La2MnN3 (#1) by DFT (r2SCAN) => plasma frequency 0.94 eV, RMS Fermi velocity 2.04 ×10⁵ m/s, ρλ 127 ×10⁻¹⁶ Ω m², minimum plasma frequency 0.17 eV, maximum Drude plasma frequency 1.55 eV, best-axis ρλ 50.9 ×10⁻¹⁶ Ω m²